Calculated properties

Q: What does r²SCAN give for a (010) slab of Ca$_{2}$YAu$_{2}$AgIn$_{3}$ [No. 38] (d$_{slab}$ = 13.5 Å)?
A: The surface energy per unit area is 1.0 J m⁻².

Q: What does GGA-PBEsol give for a (100) slab of Al$_{2}$BAs$_{3}$ [No. 119] (d$_{slab}$ = 3.8 Å)?
A: The surface energy per unit area is 0.7 J m⁻².

Task: estimate the mBEEF result for the (100) surface of CsRbOsO4 [I-4] (6.6 Å film) (remark: doubtful: it includes the strain energy of another functional's geometry).
Answer: surface energy per unit area 0.2 J m⁻²

Task: estimate the r2SCAN+SOC result for the (110) surface of Zr2TiNbN4 [P4mm] (6.7 Å film) (remark: doubtful: it includes the strain energy of another functional's geometry).
Answer: surface energy per unit area 1.4 J m⁻²

Task: estimate the r2SCAN+rVV10 result for a (010) slab of MgZrNi$_{2}$ [No. 38] (d$_{slab}$ = 8.4 Å).
Answer: surface energy per unit area 1.9 J m⁻²

Q: What does MS-B86bl give for the (001) surface of Cd2SiO4 [Fddd] (14.8 Å film) (remark: doubtful: it includes the strain energy of another functional's geometry)?
A: The surface energy per unit area is 0.7 J m⁻².

Q: What does HSE give for a (100) slab of MgAuZn$_{2}$ [No. 139] (d$_{slab}$ = 8.1 Å) (remark: doubtful: it includes the strain energy of another functional's geometry)?
A: The surface energy per unit area is 1.0 J m⁻².

Q: What does HSE give for a (100) slab of SrRh$_{2}$Ga$_{2}$ [No. 129] (d$_{slab}$ = 4.3 Å) (remark: doubtful: it includes the strain energy of another functional's geometry)?
A: The surface energy per unit area is 1.0 J m⁻².